Calculated properties

| formula | symmetry | theory | remark | bulk over shear modulus | longitudinal sound speed [km/s] | transverse sound speed [km/s] | mean sound speed [km/s] | Debye temperature [K] | minimum lattice thermal conductivity [W/(m K)] |
|---|---|---|---|---|---|---|---|---|---|
| CuInW2O8 (copper indium tungsten oxide) | C2/c | r2SCAN | - | 2.58 | 5.07 | 2.56 | 2.87 | 378 | 1.1 |
| intermetallic TaPdPt6 | P4/mmm | r2SCAN | metallic, and in good metals electrons carry most of the heat | 2.77 | 4.46 | 2.20 | 2.47 | 296 | 0.80 |
| intermetallic Ni8Cu | I4/mmm | r2SCAN | metallic, and in good metals electrons carry most of the heat | 2.23 | 6.05 | 3.20 | 3.58 | 485 | 1.4 |
| VCoAs (vanadium cobalt arsenide) | Pnma | r2SCAN | - | 1.60 | 6.29 | 3.67 | 4.07 | 518 | 1.4 |
| Y3In3TiSe8 | R-3m | r²SCAN+rVV10 | metallic, and in good metals electrons carry most of the heat | 1.39 | 3.72 | 2.25 | 2.49 | 244 | 0.50 |
| intermetallic Sc3ZrSn | P2_1/m | r2SCAN | metallic, and in good metals electrons carry most of the heat | 1.83 | 5.11 | 2.87 | 3.20 | 335 | 0.75 |
| Hg2PbS2I2 | P4/mbm | r²SCAN+rVV10 | - | 2.62 | 2.64 | 1.33 | 1.49 | 142 | 0.30 |
| CrTlP2O7 | P2_1/c | r²SCAN+U | - | 1.45 | 5.22 | 3.13 | 3.46 | 434 | 1.1 |